DFT results

Formula	Symmetry	Case	expt.	Theory	Result
Bi₃O₄I	No. 13	-	-	r2SCAN+rVV10	compression modulus 39 GPa
SrLa₁₂Sn₂TcO₂₄	No. 148	-	-	HSEsol	magnetization M 0.12 μB per atom
ZrNi₄As₂	No. 136	(211)-oriented surface, non-spin-polarized	-	DFT-LDA	electron work function 4.76 eV
Hf9Hg5C8	P-3m1	-	-	r2SCAN meta-GGA	magnetization M 0.00 μB per atom
MgNb₂Se₄	No. 60	-	-	r2SCAN meta-GGA	volume per atom 20.8 Å³ per atom
half-Heusler TaFeSb	-	(100)-oriented surface, non-spin-polarized	-	r2SCAN+rVV10	surface formation energy 2.86 J/m2
Zr₈ON₈	No. 156	-	-	r2SCAN meta-GGA	magnetization M 0.00 μB per atom
boron monoarsenide	No. 186	-	BAs (cubic, F-43m): bulk modulus = 148 GPa	r2SCAN+rVV10	compression modulus 144 GPa